Calculated properties

Task: estimate the DFT-r2SCAN result for RbNb$_3$O$_6$(TeO$_3$)$_2$ (space group Pbcm, No. 57).
Answer: electron effective mass m$_n$* (density of states) 3.5 m₀, effective density of states in the conduction band at 300 K 1.6e+20 cm^-3, energy offset of the second conduction band from the first 0.00 eV, hole effective mass m$_p$* 5.0 m₀, m*$_{DOS}$,h 7.0 m₀ and effective DOS N$_v$ (T = 300 K) 4.7e+20 cm^-3